First-principles data

PBEsol predicts that the band of the antisymmetric C-H stretch of CH3 bonded to N (the lower in wavenumber of 2 such; 2 modes per cell) at the reacting site before the step O-H* + (O)2Hf(C5H5)(NMe2)* → (O)3Hf(C5H5)* + HNMe2 (earlier: HfCp(NMe2)3 binds at O-H and loses NMe2 as HNMe2, then the grafted group loses NMe2 as HNMe2 to another O-H) on amorphous SiO₂ with 4.1 OH/nm² (1.5 nm² cell) (remark: one small patch, and a learned potential made the glass) has an average bond length for the stretching mode of 1.110 Å.
HSE06-D3(BJ) gives the band of the antisymmetric Hf-Cl stretch of Cl bonded to Hf (2 modes per cell) at the reacting site after the step O-H* + HfCl4 → O-HfCl3* + HCl on β-Si₃N₄(0001) covered with OH (6.0 nm⁻²) and NH (6.0 nm⁻²) (1.5 nm² cell) (remark: the product may have lower forms) an average bond length for the stretching mode of 2.308 Å.